Computed values

[LDA] trigonal CSe2 (P-3m1, no. 164): density of states within about 0.2 eV of the Fermi energy = 0.543 states/eV per atom, avg. Fermi velocity vF = 6.454 10⁵ m/s, energy difference ΔE with respect to the Cmce phase = 457.4 meV per atom
[HISS] Ba2Cu6In (P-3m1), on the lattice of Ba2Ag6In: density of states within about 0.2 eV of the Fermi energy = 0.428 states/eV per atom
[LDA+SOC] tetragonal YRuPO (P4/nmm, no. 129), -0.5% (001) biaxial strain: density of states within about 0.2 eV of the Fermi energy = 0.306 states/eV per atom
[LDA] hexagonal MoTaS4 (P-6m2, no. 187): density of states within about 0.2 eV of the Fermi energy = 0.403 states/eV per atom